Compound  Symmetry  System  Method  Remark  Result
Ba3Ga2  P4/mbm, tetragonal  Ga_{i}⁰ center, in the barium-rich limit, using a cell of 30 atoms  HSE06 hybrid DFT  doubtful: it includes the strain energy of another functional's geometry  defect formation enthalpy ΔH_f 0.4 eV
gamma′-Ni3Al  Pm-3m, cubic  Mg_{Ni} center, substituted fraction x = 1/24  HSE06 hybrid DFT  doubtful  substitutional energy 1.2 eV
BaO2F  R3m, rhombohedral  -  AM05  -  average DOS within approximately ±0.4 eV of the Fermi level 0.830 states/eV per atom
Na2UF6  P-3  Sr substituting for Na (site 1 of 3), 1 in 8  DFT (PBEsol)  -  lattice constant a 6.135 Å; cell parameter along the c axis 7.209 Å; average bond length at the dopant site (6 nearest neighbors) 2.402 Å; relative change in mean atomic volume 2.178 %
NiAgSe3  -  (010) thin film, ca. 12 Å thick, in the ordered crystal's own setting  HSE06 hybrid DFT  -  theoretical VBM–CBM gap 0.0 eV
Ru3RhAl4  P4/mmm, tetragonal  -  DFT (PBEsol)  -  min. optical phonon freq. at Γ (imag. as negative) 102.0 cm⁻¹
(100) Pb4STe3 surface  C2/m, monoclinic  7.3 Å slab  r2SCAN meta-GGA  -  E_vac − E_CBM 4.8 eV
Sb2Se2Te  R-3m  Mg substituting for Sb, 1 in 14  rVV10  -  lattice constant a 4.196 Å; cell parameter along the c axis 29.36 Å; average bond length at the dopant site (6 nearest neighbors) 2.942 Å; relative change in mean atomic volume -1.500 %
BaAgZn2  R-3m  (11-20) surface, 9.0 Å film  rev-vdW-DF2  -  theoretical VBM–CBM gap 0.0 eV
TaMoSi  Pnma  (001) surface, 8.0 Å film  optB86b-vdW  -  average DOS within approximately ±0.2 eV of the Fermi level 0.737 states/eV per atom
Ba2SrS3  -  (100) thin film, roughly 11 Å in thickness, a {110} face of the cubic parent, outermost barium substituted with calcium  DFT (PBEsol)  -  E_vac − E_CBM 2.8 eV
CsCl2  I4/mmm  (100) surface, 9.4 Å film  HSE12s  -  E_vac − E_CBM 3.0 eV
Ga5AlSb6  Pmm2, orthorhombic  Zn_{Ga} center (site 2 of 3), substituted fraction x = 1/10  DFT-LDA  -  theoretical widest gap in the density of states around E_F 0.247 eV; theoretical energy gap between occupied and unoccupied states 0.000 eV
(100) Ti5Si surface  Cmmm, orthorhombic  7.8 Å slab  HISS  -  average DOS within approximately ±0.2 eV of the Fermi level 0.563 states/eV per atom
Sn6Se3S2  C2/m  -  r2SCAN meta-GGA  -  average DOS within approximately ±0.4 eV of the Fermi level 0.304 states/eV per atom
Ni3GeSi  -  (11-20) thin film, film thickness ~8 Å, plane indexed on the ordered lattice, Ti replacing the outermost Ge atoms  HSE06 hybrid DFT  -  workfunction 4.9 eV
(100) LiBaGaP2 surface  C2/m, monoclinic  10.8 Å slab  vdW-DF-C09  -  ionization potential (IP) 3.0 eV
NiCu2Sn4  C2/m, monoclinic  -  HSE12  -  theoretical VBM–CBM gap 0.0 eV
ScIn4N5  Cm, monoclinic  -  vdW-DF2  -  theoretical widest gap in the density of states around E_F 0.669 eV; theoretical energy gap between occupied and unoccupied states 0.669 eV
(001) PtNiZn3 surface  C2/c, monoclinic  8.6 Å slab  WC  -  average DOS within approximately ±0.2 eV of the Fermi level 0.400 states/eV per atom
Zr2RuZn  P4/mmm  -  r2SCAN meta-GGA  -  lattice constant a 3.274 Å; cell parameter along the c axis 6.666 Å; density 8.111 g cm⁻³; mean nearest-neighbor separation 2.840 Å; smallest interatomic separation 2.827 Å
RbLiZnO2  C2/m  (100) surface, 14.3 Å film  DFT (PBEsol)  -  ionization potential (IP) 2.9 eV
(100) Sr2As surface  I4/mmm, tetragonal  7.1 Å slab  BEEF-vdW  -  theoretical VBM–CBM gap 0.0 eV
In2Ga2STe3  R3m  neutral Te vacancy (next to 6 In), 32-atom cell, from the pure elements  PET-MAD-S 1.6 (machine-learned potential)  -  defect formation enthalpy ΔH_f 1.4 eV